Calculated properties

1. ZrO2:Sc,Nb (6.25 and 6.25 cat%, respectively) in the monoclinic P21/c phase, zero stress, one Zr28Sc2Nb2O64 special quasirandom structure (SQS): HSE06 (remark: not checked against measurements) min(apc, bpc, cpc) 5.133 Å, bpc (apc ≤ bpc ≤ cpc) 5.181 Å, longest pseudocubic lattice constant 5.311 Å
2. (In, Nb):ZrO2, antipolar orthorhombic Pbca, In/(all cations) = 3.12%, Nb/(all cations) = 3.12%, zero stress, one Zr30InNbO64 special quasirandom structure (SQS): r2SCAN+rVV10 (remark: not checked against measurements) min(apc, bpc, cpc) 5.029 Å, bpc (apc ≤ bpc ≤ cpc) 5.082 Å, longest pseudocubic lattice constant 5.256 Å
3. antipolar orthorhombic Pbca ZrO2 with a calcium cation fraction of 9.38% and a compensating oxygen-vacancy concentration of 4.69% of O sites, zero stress, one Zr29Ca3O61 special quasirandom structure (SQS): LDA (remark: not checked against measurements) min(apc, bpc, cpc) 5.039 Å, bpc (apc ≤ bpc ≤ cpc) 5.095 Å, longest pseudocubic lattice constant 5.157 Å
4. Ti-doped t-Hf0.5Zr0.5O2 (P42/nmc, 9.38% Ti on cation sites), zero stress, one Zr15Hf14Ti3O64 special quasirandom structure (SQS): LDA (remark: not checked against measurements) min(apc, bpc, cpc) 4.999 Å, bpc (apc ≤ bpc ≤ cpc) 5.013 Å, longest pseudocubic lattice constant 5.131 Å